{"compound": "MnCo₂", "space_group": "Cmcm, no. 63", "method": "DFT (r2SCAN)", "theoretical band-gap energy [eV]": 0.0}
{"compound": "Ca2Cu2ThS5", "space_group": "C2/m", "method": "DFT (r2SCAN)", "convex hull distance ΔE_hull [meV/atom]": 58, "cohesive energy per atom [eV atom⁻¹]": 4.97, "calculated density [g/cm³]": 4.67, "formation energy per atom including spin-orbit coupling [eV atom⁻¹]": -1.698}
{"compound": "WRh6Sn", "space_group": "P4/mmm", "method": "DFT (r2SCAN)", "electronic density of states at the Fermi level N(E_F) [per eV per atom]": 0.56}
{"compound": "La₃MgPd₂", "space_group": "P4/mmm, no. 123", "method": "DFT (r2SCAN)", "width of the hyperbolic region [eV]": 0.00, "absorptive part ε_2 of the interband dielectric function averaged from 800 to 2500 nm": 31}
{"compound": "Na4CuMo3O12", "space_group": "P-1", "method": "r2SCAN+U", "average QTAIM atomic volume of Na [Å³]": 8.9, "average QTAIM atomic volume of Cu [Å³]": 9.4, "average QTAIM atomic volume of Mo [Å³]": 10.8, "average QTAIM atomic volume of O [Å³]": 17.1}
{"compound": "ZnPdScO₄", "space_group": "C2/c, no. 15", "method": "DFT (r2SCAN)", "electron effective mass m_n* (density of states) [mₑ]": 0.66, "effective density of states at the conduction band edge at 300 K [cm⁻³]": 1.4e+19, "CB1–CB2 separation within the CBM spin channel [eV]": 0.43, "effective mass of a hole (m*_h) [mₑ]": 3.3, "hole density-of-states effective mass [mₑ]": 6.3, "valence-band effective DOS at 300 K [cm⁻³]": 4e+20}
{"compound": "Ag₈Ga₂Al₃", "space_group": "C2/m, no. 12", "method": "DFT (r2SCAN)", "lightness (L*)": 85, "a*": 0.00, "CIELAB b*": -1, "metric chroma C*_ab": 1}
{"compound": "mohite (Cu₂SnS₃)", "system": "119Sn Mössbauer resonance", "method": "DFT (r2SCAN)", "Sn IS vs. CaSnO₃ or SnO₂ [mm/s]": 1.80, "ΔE_Q(Sn) [mm/s]": 0.94, "tin electric field gradient (V_zz) [×10²¹ V/m²]": -10.5, "(V_xx − V_yy)/V_zz at the Sn site": 0.70}
{"compound": "Zr₂VN₂", "space_group": "C2/m, no. 12", "method": "DFT (r2SCAN)", "lightness (L*)": 76, "a*": 0.00, "CIELAB b*": 0.00, "metric chroma C*_ab": 0.00}
{"compound": "PrMoO₄Br", "space_group": "P1̄, no. 2", "method": "DFT (r2SCAN)", "remark": "4f levels left out", "theoretical min. direct gap [eV]": 2.73}
{"compound": "ScMnGa5", "space_group": "P4/mmm", "method": "r2SCAN with spin–orbit coupling", "MAE per unit volume [MJ/m³]": 0.14, "magnetic anisotropy energy (MAE) [meV per magnetic atom]": 0.10}
{"compound": "Cs3AcSb2Te6", "space_group": "C2/m", "method": "r2SCAN+rVV10", "average volume per atom [Å³/atom]": 41}
{"compound": "BaRh12B6", "space_group": "R-3m", "method": "DFT (r2SCAN)", "bare Drude plasma energy [eV]": 3.17, "unscreened plasma energy (minimum over polarisation directions) [eV]": 2.93, "ħω of the lowest plasmon [eV]": 23.98, "localized surface plasmon resonance quality factor −ε_1/ε_2 at 633 nm": 0.18, "solar absorptance α_s (opaque) [%]": 38, "visible transmittance T_vis at a film thickness of 10 nm [%]": 21}
{"compound": "C₉H₁₃NO₄", "space_group": "Cc, no. 9", "method": "r2SCAN+rVV10", "average QTAIM atomic volume of C [Å³]": 9.4, "average QTAIM atomic volume of H [Å³]": 4.8, "average QTAIM atomic volume of O [Å³]": 16.4, "average QTAIM atomic volume of N [Å³]": 13.2}
{"compound": "AgPtRhO₄", "space_group": "Imma, no. 74", "method": "DFT (r2SCAN)", "ratio of bulk modulus to shear modulus": 4.29, "speed of sound (longitudinal) [km s⁻¹]": 4.96, "shear wave velocity [km s⁻¹]": 2.09, "v_m [km s⁻¹]": 2.37, "Debye temperature [K]": 303, "theoretical minimum κ_L [W m-1 K-1]": 0.94}
{"compound": "Fr₂In₂As₂O", "space_group": "C2/m, no. 12", "method": "r2SCAN+rVV10", "mean Bader effective charge Q_B of Fr [e]": 0.76, "mean Bader effective charge Q_B of In [e]": 0.98, "mean Bader effective charge Q_B of As [e]": -1.08, "mean Bader effective charge Q_B of O [e]": -1.34}